Simulation summary

Formula & Space group & Theory & Result \\
\hline
Y₃Ga₅SiO₁₄ & No. 143 & DFT (r2SCAN) & elastic stiffness C11 188 GPa; elastic stiffness C12 119 GPa; elastic stiffness C13 103 GPa; elastic stiffness C33 314 GPa; elastic stiffness C44 35.6 GPa; elastic stiffness C14 6.7 GPa \\
Cu₂Al₂Te₃Se & No. 5 & r2SCAN+rVV10 and r2SCAN & elastic stiffness C46 0.2 GPa \\
ZnBe₂Se₃ & No. 9 & DFT (r2SCAN) & elastic stiffness C11 144 GPa; elastic stiffness C12 44.9 GPa; elastic stiffness C13 34.9 GPa; elastic stiffness C22 145 GPa; elastic stiffness C23 35.2 GPa; elastic stiffness C33 150 GPa \\
Li₂SnSe₃ & No. 9 & r2SCAN+rVV10 and r2SCAN & elastic stiffness C46 -1.1 GPa \\
Sr₂SnS₄ & No. 40 & r2SCAN+rVV10 and r2SCAN & elastic stiffness C11 62.0 GPa; elastic stiffness C12 24.2 GPa; elastic stiffness C13 31.9 GPa; elastic stiffness C22 51.7 GPa; elastic stiffness C23 17.3 GPa; elastic stiffness C33 89.3 GPa \\
Ho₃CuSnS₇ & No. 173 & DFT (r2SCAN) & elastic stiffness C11 119 GPa; elastic stiffness C12 43.7 GPa; elastic stiffness C13 49.2 GPa; elastic stiffness C33 85.0 GPa; elastic stiffness C44 31.7 GPa \\
Ba2Ca2BiSbS & I4mm & r2SCAN+rVV10 and r2SCAN & elastic stiffness C11 90.9 GPa; elastic stiffness C12 14.6 GPa; elastic stiffness C13 11.7 GPa; elastic stiffness C33 82.7 GPa; elastic stiffness C44 16.5 GPa; elastic stiffness C66 26.6 GPa \\
Fe2SeS3 & Pm & DFT (r2SCAN) & elastic stiffness C11 294 GPa; elastic stiffness C12 95.5 GPa; elastic stiffness C13 38.4 GPa; elastic stiffness C22 292 GPa; elastic stiffness C23 40.1 GPa; elastic stiffness C33 380 GPa \\
HgZnS₂ & No. 31 & DFT (r2SCAN) & elastic stiffness C11 94.7 GPa; elastic stiffness C12 57.1 GPa; elastic stiffness C13 42.2 GPa; elastic stiffness C22 107 GPa; elastic stiffness C23 44.7 GPa; elastic stiffness C33 113 GPa \\
Ag₂HgSiSe₃S & No. 8 & r2SCAN+rVV10 and r2SCAN & elastic stiffness C44 14.5 GPa; elastic stiffness C55 18.0 GPa; elastic stiffness C66 7.6 GPa; elastic stiffness C15 2.2 GPa; elastic stiffness C25 3.0 GPa; elastic stiffness C35 2.4 GPa \\
Bi12MnO20 & C2 & r2SCAN+U and PBEsol+U & elastic stiffness C44 25.4 GPa; elastic stiffness C55 44.0 GPa; elastic stiffness C66 24.5 GPa; elastic stiffness C15 0.7 GPa; elastic stiffness C25 -4.0 GPa; elastic stiffness C35 0.5 GPa \\
Ag₂CdSiTeSe₃ & No. 8 & r2SCAN+rVV10 and r2SCAN & elastic stiffness C11 78.4 GPa; elastic stiffness C12 32.8 GPa; elastic stiffness C13 44.4 GPa; elastic stiffness C22 68.2 GPa; elastic stiffness C23 41.5 GPa; elastic stiffness C33 61.3 GPa \\
InPS₄ & No. 82 & DFT (r2SCAN) & elastic stiffness C16 1.4 GPa \\
GeV₄S₈ & No. 216 & r2SCAN+U and PBEsol+U & elastic stiffness C44 45.5 GPa; elastic stiffness C55 44.8 GPa; elastic stiffness C66 51.2 GPa; elastic stiffness C15 -1.2 GPa; elastic stiffness C25 0.9 GPa; elastic stiffness C35 -1.2 GPa \\
Bi₂TeSe₂ & No. 160 & r2SCAN+rVV10 and r2SCAN & elastic stiffness C11 81.0 GPa; elastic stiffness C12 22.4 GPa; elastic stiffness C13 19.1 GPa; elastic stiffness C33 34.5 GPa; elastic stiffness C44 17.5 GPa; elastic stiffness C14 -9.1 GPa \\
HgCo(SCN)₄ & No. 82 & r2SCAN and HSE06 & elastic stiffness C11 27.9 GPa; elastic stiffness C12 6.4 GPa; elastic stiffness C13 7.0 GPa; elastic stiffness C33 6.3 GPa; elastic stiffness C44 4.6 GPa; elastic stiffness C66 2.4 GPa \\